First-principles data

## clean W(110), inhibitor layer of butylsilane (bound by SiH3(nBu) → SiC4H11* + ½ H2), 1.48 nm² periodic slab model
rev-vdW-DF2//r2SCAN+rVV10 results
remark: r2SCAN+rVV10 missed its lab check on layers' densities and losses; a denser layer of further products may form
saturation coverage, until sites run out or further molecules gain over 2.0 eV less than the first: 4.7 molecules per nm²

## amorphous HfO2 with 6.7 OH per nm², inhibitor layer of bis(dimethylamino)dimethylsilane (bound by SiMe2(NMe2)2 + H* → SiC4H12N* + C2H7N), 1.19 nm² cell
HSE06-D3(BJ)//r2SCAN+rVV10 results
remark: r2SCAN+rVV10 missed its lab check on layers' densities and losses; one patch of a glass that a learned potential made; sensitive to the site; the full layer is bonded otherwise than a lone molecule
saturation coverage, until sites run out or further molecules gain over 0.6 eV less than the first: 1.7 molecules per nm²

## a-Al2O3 slab with 7.2 surface OH per nm², inhibitor layer of butyl(dimethylamino)dimethylsilane (bound by SiMe2(nBu)(NMe2) + H* → SiC6H15* + C2H7N), 1.11 nm² periodic slab model
HSE06-D3(BJ)//r2SCAN+rVV10 results
remark: r2SCAN+rVV10 missed its lab check on layers' densities and losses; one patch of a glass that a learned potential made; the slab has a lower form
saturation coverage, until sites run out or further molecules gain over 0.5 eV less than the first: 2.7 molecules per nm²

## a-SiO2 slab with 4.1 surface OH per nm², inhibitor layer of bis(dimethylamino)dimethylsilane (bound by SiMe2(NMe2)2 + H* → SiC4H12N* + C2H7N), 1.45 nm² periodic slab model
HSE06-D3(BJ)//r2SCAN+rVV10 results
remark: r2SCAN+rVV10 missed its lab check on layers' densities and losses; one patch of a glass that a learned potential made; the slab has a lower form
saturation coverage, until sites run out or further molecules gain over 0.7 eV less than the first: 2.1 molecules per nm²